Calculated properties

BeZnS₂ (P4̄m2), uniaxial strain ∥ [100]: -1.2% by DFT-PBEsol (remark: without LO-TO splitting) → highest zone-center phonon 572 cm-1